Simulation summary

crystal & symmetry & system & functional & remark & electron band mass [m₀] \\
\hline
BaSn2O3 & Imma & - & r2SCAN meta-GGA & - & 0.27 \\
MoInO$_4$ & Cmmm, orthorhombic & - & r²SCAN+rVV10 & doubtful & 1.38 \\
Zr$_5$GeN$_8$ & I$\bar{4}$, tetragonal & - & GGA-PBEsol & - & 0.29 \\
La2SeSO2 & Cmc2_1, No. 36 & - & vdW-DF2 & doubtful & 0.57 \\
BaPb$_2$Zr$_3$O$_9$ & C2, monoclinic & - & GGA-PBEsol & doubtful & 0.59 \\
WMoS$_2$Te$_2$ & Pm, monoclinic & - & r²SCAN+rVV10 & doubtful & 0.53 \\
BiSbSTe2 & Cm & - & SCAN & - & 0.20 \\
Ag$_2$HgSiOSe$_3$ & Cm, monoclinic & - & BEEF-vdW & - & 0.14 \\
AuBS$_2$ & P2$_1$, monoclinic & - & WC & doubtful & 0.61 \\
Mg$_2$AlGa$_3$O$_8$ & Cm, monoclinic & - & r2SCAN meta-GGA & - & 0.30 \\
H$_2$P$_2$ZrO$_6$ & P$\bar{3}$, trigonal & 2D slab, 1 layer & rVV10 & - & 1.07 \\
Cd$_2$SnGeP$_4$ & I$\bar{4}$, tetragonal & - & GGA-PBEsol & - & 0.06 \\
BaCa$_3$Mg$_4$P$_4$H$_4$ & I4mm, tetragonal & - & r2SCAN meta-GGA & - & 0.40 \\
TaNb$_3$N$_4$O$_4$ & Cm, monoclinic & - & mBJ & - & 1.56 \\
LaPtI & P$\bar{3}$m1, trigonal & - & vdW-DF-cx & - & 1.39 \\
Li$_2$CaI$_4$ & C2/m, monoclinic & - & r2SCAN meta-GGA & - & 0.82 \\